compound, symmetry, case, method, remark, result
Pb2ZrHfO6, Cm, -, PBE, -, elastic Debye temperature 345.0 K
CdMgTe2, P3m1, -, PBEsol+D3, without LO-TO splitting, top optical phonon 265 cm-1
Ta3MoS5Se3, Cm, -, LDA, doubtful: it includes the strain energy of another functional's geometry, energy of formation -1.0 eV/atom
rhombohedral potassium metaniobate, R3m, "-2.4% [11-20] uniaxial strain, lateral dimensions fixed", PBE, -, lowest optical phonon at the zone centre (negative if imaginary) 172.0 cm⁻¹
Ge3Si5, Amm2, -1% (100) biaxial strain, GFN1-xTB (tight binding), doubtful: the gap is so narrow that the bands may be crossed or inverted, calculated smallest direct gap 0.271 eV
Ga2CS, R3m, -, HSE06, -, calculated band gap 1.7 eV
PbSn4S5, I4/mmm, -, SCAN, doubtful: it includes the strain energy of another functional's geometry, energy of formation -0.4 eV/atom
TaNbC2, P-6m2, -, PBEsol, -, volume 11 Å³/atom